{"compound": "F-terminated α-cristobalite SiO2(101) (4.9 F/nm²)", "system": "O atom (bonded to O and Si of the surface) of adsorbed atomic O, adsorbate coverage of 0.61 per nm²", "method": "PBEsol ΔSCF on r2SCAN+rVV10 geometries", "remark": "not checked against measurements; a bond of the surface opens; less sure, as electrons probably drifted into a level that the hole pulls down", "O 1s chemical shift referenced to the oxygen atom bonded to 2 H in the free H2O molecule [eV]": 0.21}
{"compound": "amorphous InGaZnO4", "system": "O atom (neighbours Ga at 1.89 Å (which has 5 O), Zn at 2.11 Å (4 O), In at 2.18 Å (6 O), In at 2.20 Å (6 O)), defect-free, quenched sample 4", "method": "LAK ΔSCF on r2SCAN geometries", "remark": "not checked against measurements; a learned potential made the glass", "O 1s core-level shift (CLS) from the mean O binding energy in the pristine film [eV]": -0.40}
{"compound": "amorphous indium gallium zinc oxide with an atomic ratio of In:Ga:Zn = 4:1:1", "system": "O atom (of a hydroxyl; neighbours Ga at 2.00 Å (which has 6 O), In at 2.18 Å (6 O), In at 2.51 Å (6 O); H at 0.993 Å; 0.99 Å from the defect) at interstitial H (charge +1; as a hydroxyl; nearest metals Ga at 2.4 Å, In at 2.6 Å, In at 2.6 Å, In at 2.9 Å and Ga at 3.2 Å)", "method": "HSE06 ΔSCF on r2SCAN geometries", "remark": "a learned potential made the glass; without the cell's charged background, about 0.2 eV higher per unit of positive charge", "O 1s core-level shift (CLS) from the mean O binding energy in the pristine film [eV]": 1.41}
{"compound": "cubic Y2O3", "space_group": "Ia-3", "system": "aluminum substituting for yttrium, charge 0, on the Y site with 6 O at 2.25 to 2.33 Å, atom: O with 1 Al at 1.85 Å and 3 Y at 2.36 to 2.40 Å, 1.8 Å from the defect", "method": "r2SCAN ΔSCF", "remark": "such values missed their lab check", "O 1s core-level shift (CLS) referenced to the ideal bulk crystal [eV]": 0.35, "initial-state contribution to the O 1s core-level shift relative to the perfect crystal [eV]": 0.15, "final-state term of the O 1s CLS (referenced to the defect-free bulk) [eV]": 0.20}